Simulation summary

formula, symmetry, functional, density of states N(E) averaged over approximately EF ± 0.4 eV [states/eV per atom], near-EF spin polarization [%], max. atomic spin moment ms [Bohr magnetons]
FeAg9Zn2, P4/mmm, r²SCAN, 0.479, -39.50, 3.190